DFT results

optB86b-vdW predicts that a bilayer of SnSSe (S-Sn-Se from the bottom) on SnSSe (Se-Sn-S from the bottom) midway between AcB CbA and AcB AcB stacking (sites labeled bottom to top, uppercase for anions and lowercase for cations) (remark: not checked against measurements; sensitive to the choice of valence shells) has an energy relative to AcB CbA stacking of 6.94 meV per unit cell and an interlayer spacing between the facing atomic planes of 3.056 Å.